Simulation summary

compound & space group & system & theory & net magnetic moment μ [Bohr magnetons per atom] \\
\hline
tetragonal NbVF$_6$ & I4/mmm & under uniaxial strain of +0.5% in the [110] direction & HSE06 & 0.00 \\
hexagonal titanium nitride (TiN) & P-6m2 & - & OFR2 & 0.33 \\
ScCo4Zn & F-43m & +4.5% uniaxial strain along [111], other dimensions held & HSE06 & 1.09 \\
cubic ZrIrCoAl & F-43m & (001) plane strained biaxially by +2.4% & vdW-DF-cx & 0.25 \\